When Zn₃Cd₃TeS₃Se₂ (Cm, monoclinic) is calculated with PET-OMat-S (machine-learned potential), the volume is 25.8 A^3/atom.

When Cu4Pd3In3Sn2 (Cm) is calculated with r²SCAN, the volume is 18.8 A^3/atom.

When ZnMg₃Cu₄Au (Fmm2, orthorhombic) is calculated with r²SCAN, the volume is 14.7 A^3/atom.

When IrRuCa₂O₆ (C2/m, monoclinic) is calculated with optB88-vdW (remark: doubtful), the volume is 11.4 A^3/atom.

When Sr2CaAg3 (P-3m1) is calculated with r²SCAN, the volume is 28.1 A^3/atom.

When Ga₅YLa₄ (P4/mmm, tetragonal) is calculated with PET-MAD-S 1.6 (machine-learned potential) (remark: doubtful: it relaxed to a cell whose proportions differ from the given one's by over 8%), the volume is 25.8 A^3/atom.

When Al₄Ni₂RhIr (P4/mmm, tetragonal) is calculated with PET-OMat-S (machine-learned potential), the volume is 12.9 A^3/atom.

When AuAgK₂Te₂ (P6̄m2, hexagonal) is calculated with r²SCAN, the volume is 31.6 A^3/atom.